Simulation summary

1. Hf₀.₅Zr₀.₅O₂:Ce (6.25 cat%) in the monoclinic P21/c phase, lattice-matched to the polar phase's (111) plane under -1% biaxial strain, own minimum-energy orientation, cation disorder from a single Hf₁₅Zr₁₅Ce₂O₆₄ SQS: r²SCAN (remark: not checked against measurements; the monoclinic phase is strongly distorted) ΔE relative to the polar Pca2_1 film 14.1 meV per formula unit
2. SiOCN (amorphous, 11 at% H, model formula Si₄₀O₄₀N₁₈C₁₀H₁₄), reaction Si-O + H2 → Si-H + H-O of one molecule with one Si-O bond, one site picked for a low-lying TS, d(Si–O) = 1.67 Å, ∠Si–O–Si = 158°, attacked Si bound to 3 O + 1 C, leaving O to 2 Si: r2SCAN+rVV10 (remark: this method missed its lab check on reaction energies; the glass is a bond-switching model) G(products) − G(reactants) at 25 °C with each gas at 1 bar 1.52 eV, G(products) − G(reactants) at 400 °C with each gas at 1 bar 2.00 eV, G(products) − G(reactants) at 900 °C with each gas at 1 bar 2.66 eV